First-principles data

compound; symmetry; case; method; result
Cr3 Hf2 Mn1; R-3m; ε_[11-20] = +1.2%, uniaxial; AM05; "DOS near EF (about ±0.2 eV) 0.704 states/eV per atom; strain energy per atom 1.244 meV per atom; σ_uniaxial (tensile > 0) 2.441 GPa"
YAuC2; Amm2; on the lattice of YRhC2; SCAN+rVV10; "DOS near EF (about ±0.2 eV) 0.221 states/eV per atom; average vF 5.484 10⁵ m/s"
Ba1 Cd1 Ge1; P6_3/mmc; -; OFR2; DOS near EF (about ±0.2 eV) 0.157 states/eV per atom
Co4 Nb1 Ni1; F-43m; -; r2SCAN; "DOS near EF (about ±0.2 eV) 1.147 states/eV per atom; spin polarization near the Fermi level -58.18 %; maximum site-projected spin moment 1.781 Bohr magnetons"